Relaxed structures from a DFT study of Ga on Hf's site near the interface of amorphous HfO2 on amorphous InGaZn4O7

They can include metastable forms and reference structures, such as a clean host or a free molecule. Learned potentials proposed many of the starting structures, and made any amorphous part.

A periodic cell (Ga12Hf39In11O157Zn44, charge -1), relaxed in HSE06:
263
Lattice="11 0 0 0 11 0 0 0 26.5684" pbc="T T T"
O 4.395 8.552 0.132
O 10.944 7.078 0.542
O 2.926 6.454 0.672
In 1.466 2.486 0.811
O 6.769 8.923 0.924
O 9.721 9.463 0.875
Zn 0.167 10.752 1.037
Zn 7.347 7.059 1.097
O 6.162 5.508 1.312
Zn 5.908 1.737 1.406
Zn 2.866 8.338 1.449
O 1.276 4.439 1.452
O 1.861 9.927 1.508
O 5.153 10.93 1.495
In 7.99 10.464 1.562
O 10.87 1.559 2.002
Zn 4.43 6.025 1.976
Zn 3.319 0.047 2.15
Zn 10.174 7.898 2.172
O 7.837 1.396 2.257
O 2.629 1.856 2.442
Zn 5.532 9.127 2.508
O 5.42 3.173 2.578
Ga 9.307 2.335 2.749
O 8.889 4.096 2.692
Zn 6.91 4.338 2.706
O 8.436 7.22 2.776
O 4.229 7.79 2.897
Zn 1.494 5.163 3.181
O 3.472 5.394 3.601
O 7.042 9.946 3.574
Zn 0.994 1.839 3.69
In 3.749 3.19 3.713
O 0.131 6.497 3.659
O 10.257 9.162 3.92
O 3.979 10.601 4.015
In 9.041 5.692 4.118
Zn 5.777 0.205 4.425
O 1.737 3.514 4.413
Zn 8.22 8.674 4.421
O 9.969 1.876 4.489
O 7.083 4.888 4.62
Ga 3.598 7.02 4.633
O 2.188 8.367 4.588
Zn 10.147 10.94 4.724
Ga 0.408 7.949 4.773
O 5.028 2.087 5.045
O 1.271 0.312 5.09
Ga 2.735 10.043 5.172
Zn 6.378 3.375 5.517
O 8.282 7.2 5.663
O 5.039 7.396 5.726
Zn 1.052 4.697 5.869
O 10.043 4.972 5.851
Zn 9.575 3.068 6.087
Zn 6.522 6.162 6.08
O 8.898 10.426 6.108
O 2.39 6.107 6.181
O 6 10.858 6.414
Ga 1.197 1.377 6.632
O 0.096 7.958 6.583
O 7.781 2.435 6.721
Zn 4.69 1.351 6.788
Ga 7.687 0.527 6.935
O 0.484 3.027 6.909
O 5.348 4.525 6.895
Zn 5.3 8.97 6.853
O 3.278 9.522 6.893
In 9.455 6.602 7.317
O 2.862 1.147 7.374
Zn 10.201 9.611 7.372
Zn 3.712 5.378 7.458
Zn 2.008 7.741 7.543
O 0.084 0.373 7.701
O 7.601 5.601 7.987
O 5.231 2.082 8.531
In 6.539 3.753 8.474
O 6.242 8.402 8.481
Ga 2.69 10.524 8.486
O 7.705 0.311 8.744
Zn 0.639 3.944 8.697
O 10.656 5.61 8.716
O 3.467 6.943 8.736
O 9.369 8.454 8.745
O 1.44 9.198 8.832
O 2.595 4.216 8.908
Zn 3.336 2.445 9.243
Ga 0.27 1.007 9.429
Zn 5.78 0.565 9.59
In 6.74 6.569 9.621
O 4.203 10.318 9.628
Zn 4.55 8.367 9.731
O 2.074 0.886 9.809
O 10.688 2.668 9.814
In 7.713 9.415 9.856
O 5.339 5.018 10.047
In 10.917 9.031 10.278
Zn 8.275 1.468 10.418
O 7.352 3.233 10.43
In 3.266 5.636 10.413
Ga 10.293 6.003 10.449
O 10.135 10.986 10.386
O 8.455 6.2 10.858
O 0.56 7.208 10.976
O 6.305 8.079 11.007
O 6.963 0.097 11.084
O 4.056 2.245 11.099
Zn 5.552 3.508 11.431
In 3.371 0.118 11.545
O 3.768 7.456 11.477
O 9.035 8.971 11.503
Zn 8.423 4.391 11.665
O 10.448 4.646 11.712
Zn 10.753 2.712 11.775
O 1.632 9.978 11.949
Zn 2.051 8.101 12.107
O 2.419 4.828 12.159
Zn 9.47 10.746 12.246
O 9.063 1.727 12.303
Zn 2.718 2.82 12.434
Zn 8.24 7.509 12.492
Ga 5.147 8.111 12.639
O 4.83 9.948 12.579
Zn 6.476 10.918 12.948
O 1.002 1.995 13.018
Zn 0.482 5.571 13.109
O 5.161 4.185 13.241
O 3.629 1.021 13.491
O 8.136 4.252 13.585
O 6.566 7.245 13.553
Zn 1.137 0.018 13.698
O 1.348 7.24 13.671
O 6.524 1.747 13.781
Zn 3.472 5.085 13.839
O 9.533 6.722 13.815
Ga 8.242 2.423 13.862
O 10.305 10.131 13.868
Zn 6.446 5.299 14.102
O 7.344 9.751 14.239
O 4.184 8.154 14.316
Zn 10.666 8.228 14.278
O 2.941 3.25 14.442
Zn 4.053 10.281 14.535
Hf 4.79 2.26 14.722
O 10.894 4.396 14.69
O 2.164 9.875 14.973
Hf 1.104 2.821 15.063
O 9.306 1.671 15.161
Hf 2.507 7.756 15.334
Hf 8.87 10.49 15.35
Hf 9.22 5.402 15.363
Ga 6.921 8.043 15.375
O 2.945 5.8 15.556
O 0.916 1.001 15.699
O 7.228 6.102 15.729
O 4.816 0.643 15.975
O 8.685 8.426 15.95
O 5.104 3.734 16.073
O 0.59 8.027 16.072
O 8.165 3.874 16.234
O 7.6 0.514 16.559
O 10.259 10.112 16.705
O 5.932 8.898 16.769
O 1.838 3.39 16.869
Hf 1.315 10.329 16.869
O 5.108 6.197 17.141
O 2.935 8.693 17.138
Hf 8.769 2.174 17.209
O 9.807 6.074 17.172
Hf 3.415 4.745 17.281
Hf 6.552 4.717 17.396
Hf 10.121 8.071 17.441
Hf 5.908 10.984 17.587
O 10.251 3.55 18.044
Hf 4.537 7.851 18.044
O 1.97 0.714 18.112
O 10.119 1.086 18.337
O 7.255 2.82 18.319
Hf 0.911 2.311 18.511
O 2.939 6.249 18.538
O 4.888 4.123 18.574
O 0.385 9.338 18.611
O 7.656 5.808 18.788
O 8.746 8.623 18.893
O 4.829 9.786 18.852
O 7.463 0.179 19.009
O 5.104 1.397 19.172
Hf 9.543 5.106 19.215
O 2.306 3.76 19.296
O 0.29 6.808 19.407
Hf 9.344 10.58 19.533
O 5.595 7.385 19.807
Hf 4.167 3.137 20.132
Hf 1.806 5.604 20.206
Hf 7.181 1.908 20.273
Hf 7.641 7.628 20.267
O 8.634 3.574 20.367
Hf 1.035 8.688 20.371
O 0.619 1.942 20.516
O 2.397 10.219 20.514
Hf 4.358 10.855 20.47
O 8.949 1.054 20.837
O 10.906 4.618 20.756
O 2.625 7.496 20.91
O 8.958 6.358 20.962
O 10.855 10.265 21.023
O 5.89 3.302 21.132
O 3.346 1.532 21.165
O 3.587 4.936 21.251
O 8.337 9.449 21.271
O 6.129 0.438 21.402
Hf 9.987 2.672 21.561
Hf 4.688 7.268 21.653
Hf 1.579 0.631 21.802
O 4.705 9.348 21.835
O 6.697 7.913 22.145
O 10.942 7.903 22.069
O 1.367 5.796 22.39
Hf 10.193 5.839 22.509
O 5.798 5.8 22.631
O 7.876 2.46 22.685
Hf 6.573 9.968 22.683
Hf 9.875 9.781 22.821
O 10.842 1.077 22.925
O 1.751 3.16 22.939
Hf 6.552 3.978 22.977
O 1.603 9.666 22.966
O 10.305 3.857 23.2
Hf 2.958 4.585 23.189
O 3.617 7.154 23.386
Hf 1.598 7.641 23.373
O 8.293 5.405 23.477
O 8.269 10.789 23.548
O 4.635 3.403 23.633
O 2.362 0.911 23.757
O 8.855 8.166 23.754
Hf 7.105 7.011 24.08
O 5.73 0.527 24.22
Hf 0.542 2.393 24.458
O 0.001 6.679 24.479
O 6.061 8.826 24.489
Hf 7.768 1.42 24.635
O 10.763 9.633 24.73
Hf 4.063 1.795 24.84
Zn 9.142 4.042 24.899
O 2.494 5.581 24.907
O 7.177 3.487 24.976
Hf 1.825 10.363 24.962
O 9.549 2.016 25.104
O 2.171 8.351 25.208
O 5.603 6.053 25.251
Hf 3.907 7.09 25.482
O 2.4 2.834 25.552
Hf 9.864 8.043 25.618
O 0 4.037 25.73
O 3.66 10.941 25.729
O 8.188 6.974 25.901
O 0.833 0.823 26.036
Hf 5.559 10.112 26.053
O 7.279 0.317 26.301
Zn 5.897 4.335 26.259
O 5.087 2.539 26.368
Hf 1.078 5.603 26.384

A periodic cell (Ga11Hf40In11O157Zn44), relaxed in r2SCAN:
263
Lattice="11 0 0 0 11 0 0 0 26.5684" pbc="T T T"
O 4.381 8.61 0.098
O 10.99 7.146 0.523
O 2.966 6.475 0.609
O 9.727 9.497 0.791
In 1.419 2.554 0.877
O 6.778 8.927 0.904
Zn 7.373 7.073 1.103
O 1.919 10.012 1.097
Zn 0.064 10.834 1.163
O 6.181 5.543 1.274
Zn 5.92 1.782 1.402
O 1.293 4.516 1.472
Zn 2.916 8.365 1.461
O 5.225 10.952 1.523
In 7.986 10.472 1.604
Zn 4.431 5.987 1.955
Zn 3.372 0.092 2.111
O 10.83 1.585 2.057
Zn 10.165 7.888 2.168
O 7.791 1.432 2.262
O 5.316 3.268 2.436
O 2.594 1.833 2.46
Zn 5.573 9.093 2.551
O 8.861 4.127 2.659
Zn 6.875 4.348 2.693
Ga 9.254 2.368 2.815
O 8.425 7.256 2.753
O 4.226 7.792 2.838
Zn 1.458 5.197 3.236
O 3.45 5.415 3.576
O 0.094 6.529 3.612
O 7.05 9.952 3.577
In 3.729 3.216 3.721
Zn 0.967 1.858 3.752
O 10.282 9.205 3.833
O 3.968 10.58 3.957
In 9.014 5.719 4.116
Zn 5.775 0.258 4.352
O 1.706 3.544 4.415
O 9.933 1.891 4.53
O 2.183 8.374 4.485
Zn 8.233 8.755 4.541
O 7.047 4.901 4.587
Ga 3.586 7.02 4.62
Ga 0.399 7.975 4.732
Zn 10.163 10.95 4.716
O 5.048 2.087 4.981
O 1.254 0.302 5.088
Ga 2.732 10.035 5.151
Zn 6.384 3.385 5.51
O 5.067 7.413 5.637
O 8.277 7.2 5.663
O 10.059 4.985 5.849
Zn 1.057 4.706 5.908
Zn 9.57 3.095 6.13
Zn 6.519 6.165 6.091
O 8.892 10.337 6.054
O 2.416 6.121 6.199
O 6.004 10.876 6.352
O 0.11 7.951 6.542
Ga 1.174 1.369 6.647
Zn 4.671 1.357 6.735
O 7.777 2.424 6.717
Zn 5.384 9.003 6.677
Ga 7.713 0.504 6.877
O 0.474 3.03 6.93
O 5.369 4.538 6.893
O 3.28 9.467 6.858
In 9.486 6.583 7.325
O 2.854 1.116 7.363
Zn 10.239 9.581 7.361
Zn 3.699 5.296 7.47
Zn 1.992 7.694 7.52
O 0.047 0.354 7.708
O 7.676 5.516 7.979
O 6.374 8.342 8.274
In 6.618 3.65 8.424
Ga 2.667 10.473 8.441
O 5.205 2.051 8.496
O 7.748 0.274 8.696
Zn 0.636 3.911 8.726
O 9.433 8.412 8.741
O 10.697 5.606 8.779
O 3.452 6.907 8.818
O 1.428 9.13 8.816
O 2.605 4.164 8.885
Zn 3.318 2.381 9.221
Zn 4.644 8.354 9.301
Zn 5.807 0.509 9.453
Ga 0.237 0.946 9.456
O 4.223 10.257 9.549
In 6.766 6.45 9.595
In 7.727 9.345 9.745
O 2.056 0.805 9.81
O 10.666 2.623 9.835
O 5.341 4.931 10.095
In 10.935 8.963 10.314
Zn 8.289 1.377 10.424
In 3.281 5.527 10.44
O 7.359 3.135 10.465
Ga 10.269 5.937 10.51
O 10.122 10.924 10.465
O 6.038 8.043 10.762
O 6.886 0.031 11.015
O 8.419 6.163 10.96
O 4.018 2.162 11.111
O 0.511 7.143 11.154
Zn 5.546 3.384 11.392
In 3.43 0.02 11.46
O 8.927 8.852 11.48
Zn 8.386 4.305 11.663
Zn 10.691 2.634 11.776
O 10.387 4.581 11.799
O 1.753 9.796 11.89
O 2.247 4.635 12.115
O 3.73 6.897 12.168
Zn 2.061 7.938 12.192
Zn 9.3 10.591 12.301
O 9.029 1.646 12.376
Zn 2.652 2.704 12.443
Ga 5.206 7.99 12.404
Zn 8.347 7.449 12.646
O 4.806 9.77 12.697
Zn 6.266 0.07 12.816
O 0.943 1.823 13.012
Zn 0.597 5.466 13.099
O 5.072 4.071 13.25
O 3.631 0.921 13.477
O 6.498 7.169 13.457
Zn 1.228 10.801 13.548
O 8.135 4.241 13.644
Zn 3.449 5.186 13.592
O 6.456 1.8 13.743
O 1.379 7.17 13.844
O 10.453 9.976 13.787
Ga 8.2 2.392 13.888
Zn 6.438 5.212 13.938
O 7.822 10.414 13.888
O 9.436 6.77 14.143
O 2.779 3.136 14.511
Zn 10.732 8.158 14.476
Zn 4.029 10.308 14.632
Hf 4.692 2.307 14.67
O 10.91 4.372 14.688
O 8.022 9.187 14.702
O 4.471 8.317 14.928
Hf 0.827 2.599 14.966
O 2.148 9.731 15.014
O 9.507 1.994 15.185
Hf 9.209 5.236 15.42
O 3.125 5.74 15.44
Hf 9.377 10.829 15.36
Hf 2.545 7.677 15.507
O 0.533 0.678 15.617
Hf 6.276 7.857 15.589
O 7.17 6.001 15.694
O 4.853 0.686 15.973
O 5.003 3.752 16.102
O 0.697 7.692 16.312
O 7.714 0.662 16.369
O 8.003 3.806 16.371
O 10.145 9.538 16.6
O 1.584 3.271 16.773
O 6.465 9.249 16.91
Hf 1.276 10.25 16.943
Hf 3.234 4.488 17.045
O 5.253 6.739 17.133
O 9.695 5.98 17.273
O 2.843 8.787 17.307
Hf 8.643 2.151 17.447
Hf 6.453 4.868 17.413
Hf 6.038 0.055 17.509
Hf 10.419 7.781 17.835
O 2.055 0.745 17.906
O 10.239 0.9 18.059
O 2.792 6.114 18.205
O 10.148 3.404 18.282
Hf 0.908 2.243 18.472
O 4.787 4.321 18.486
Hf 4.154 7.79 18.477
O 7.496 3.313 18.719
O 0.367 9.515 18.748
O 7.666 0.634 18.834
O 7.492 5.978 18.779
O 8.796 8.681 18.809
O 4.859 9.838 18.787
O 2.316 3.719 19.138
O 5.173 1.531 19.159
Hf 9.064 4.811 19.34
O 0.508 7.073 19.435
Hf 9.472 10.586 19.524
O 5.646 7.475 19.868
Hf 4.202 3.181 20.063
Hf 1.834 5.579 20.051
Hf 7.663 7.75 20.219
O 2.479 10.389 20.326
O 2.994 7.566 20.359
Hf 4.437 10.94 20.39
O 0.822 1.918 20.477
Hf 7.233 2.015 20.523
Hf 1.205 8.811 20.504
O 10.93 4.662 20.602
O 9.134 1.264 20.729
O 9.004 6.421 20.786
O 8.571 3.746 20.971
O 10.905 10.375 21.043
O 5.867 3.484 21.091
O 3.505 4.923 21.133
O 3.464 1.592 21.249
O 8.417 9.569 21.164
O 6.252 0.403 21.292
Hf 10.294 2.717 21.55
Hf 4.75 7.458 21.716
Hf 1.729 0.597 21.88
O 4.706 9.497 21.864
O 6.774 8.039 22.144
O 10.836 7.96 22.08
O 1.401 5.987 22.225
Hf 10.2 5.88 22.379
O 1.792 9.486 22.52
O 5.752 5.921 22.618
O 7.477 2.299 22.723
Hf 9.871 9.861 22.808
Hf 6.564 10.07 22.765
O 10.929 1.171 22.876
Hf 6.61 4.115 22.948
O 1.836 3.187 23.003
Hf 2.998 4.705 23.117
O 10.377 3.933 23.182
O 8.313 5.548 23.333
O 3.507 7.204 23.302
Hf 1.463 7.745 23.474
O 8.301 10.903 23.529
O 4.67 3.542 23.637
O 8.796 8.365 23.832
O 2.312 0.755 23.897
Hf 7.136 7.086 24.099
O 5.714 0.474 24.181
Hf 0.588 2.377 24.508
O 10.919 6.674 24.471
O 5.98 8.816 24.48
O 0.014 9.548 24.555
Hf 7.71 1.521 24.671
Hf 4.086 1.889 24.8
O 7.326 3.671 24.935
Zn 9.251 4.126 24.897
O 2.467 5.628 24.852
O 9.553 2.055 24.99
O 5.628 6.093 25.219
O 2.216 8.406 25.232
Hf 3.936 7.136 25.431
Hf 1.947 10.407 25.46
O 2.465 2.8 25.628
Hf 9.868 8.111 25.625
O 0.061 4.027 25.753
O 3.768 0.119 25.884
O 8.233 6.973 25.888
O 0.731 0.902 26.117
Hf 5.603 10.14 26.081
O 5.331 2.519 26.208
Zn 5.996 4.394 26.247
O 7.334 0.301 26.277
Hf 1.112 5.65 26.398
